formula; space group; case; functional; remark; (0/−1) acceptor level above the valence band [eV]; (−1/−2) double acceptor level above the valence band [eV]
ordered Hf0.5Zr0.5O2; Cmmm; Pt_Zr; G0W0 from r2SCAN + r2SCAN relaxation energies; "spin-orbit coupling matters here, and is left out; less sure for a partly filled d or f shell; a charge may not be stable; the host's gap may be too narrow; not converged with the cell's size; not checked against measurements"; 3.48; 3.63